DFT results

intermetallic NiAg11Sn4 in Pmm2, In-for-Sn substitution (In_{Sn}) (site 1 of 4), site fraction 1/8
functional: r2SCAN+SOC
remark: doubtful: it includes the strain energy of another functional's geometry
substitutional energy: -0.34 eV

NbK3Se2Te2 in Fmm2
functional: r2SCAN meta-GGA
effective mass of electrons: 1.03 mₑ

Nb6CP2 in C2/m
functional: HISS
near-Fermi-level density of states (DOS, window half-width ≈ 0.4 eV): 0.336 states/eV per atom

intermetallic Sc4CoPd2Zn in R-3m, (10-10) slab, 5.3-Å-thick slab
functional: r2SCAN meta-GGA
nearest-neighbor distance averaged over all atoms: 2.583 Å
extent of the slab's atomic coordinates along the surface normal: 4.304 Å
shortest interatomic distance: 2.365 Å

intermetallic Pt2Cu in Cmcm, (001) slab, 3.9-Å-thick slab
functional: r2SCAN meta-GGA
work function: 5.47 eV

intermetallic Fe3Ni in Immm
functional: mBEEF
total magnetic moment per atom: 2.26 Bohr magnetons per atom

3C-SiC in F-43m
functional: r2SCAN meta-GGA
lattice parameter a: 13.07 Å
lab value: a = 4.36 Å (3C, 300 K)

Ca2Zn4Al3Sn in C222
functional: r2SCAN meta-GGA
near-Fermi-level density of states (DOS, window half-width ≈ 0.4 eV): 0.243 states/eV per atom
Voigt–Reuss–Hill shear modulus: 48.49 GPa
Young's modulus (Voigt–Reuss–Hill average): 117.1 GPa
mixing energy relative to CaZn2Al2 and CaZn2Sn2 in the I4/mmm structure: -6.527 meV atom⁻¹
Poisson's ratio from the Hill-averaged bulk and shear moduli: 0.208
isotropic aggregate V_P: 5.373 km s⁻¹

ScTl5S4 in C2/m, sheet, 1 layer
functional: HSE06 hybrid DFT
effective mass of electrons: 0.26 mₑ

MgAgInS3 in Cm
functional: GGA-PBEsol
volume: 23.4 Å³/atom

intermetallic Ba3Sr2In4 in P-3m1
functional: MACE-MPA-0 (machine-learned potential)
lowest Γ-point phonon frequency excluding acoustic modes (imaginary reported as negative): 33.43 1/cm

intermetallic Nb2Rh2In in I4/mmm
functional: vdW-DF-cx
remark: doubtful: the average over energy may be far from the value at the Fermi level itself, and can even change the other way
near-Fermi-level density of states (DOS, window half-width ≈ 0.4 eV): 0.821 states/eV per atom

intermetallic PtCo5Al6 in Cmmm
functional: DFT-LDA
near-Fermi-level density of states (DOS, window half-width ≈ 0.4 eV): 0.568 states/eV per atom
spin polarization near the Fermi level: 7.27 %
maximum spin magnetic moment on a single atom: 0.174 μB

ordered Zr0.5Ti0.5Pd in P4/mmm
functional: DFT-LDA
remark: doubtful: it includes the strain energy of another functional's geometry
enthalpy of formation: -0.58 eV/atom

Ga2SnBi2 in I4/mmm, (101) surface, 11.2 Å film
functional: HISS
calculated band gap: 0.00 eV

In3Ga2P4As in I-4m2, Te substituting for As, 1 in 5
functional: DFT-LDA
calculated largest gap near E_F: 0.376 eV
calculated ε(lowest unoccupied) − ε(highest occupied): 0.000 eV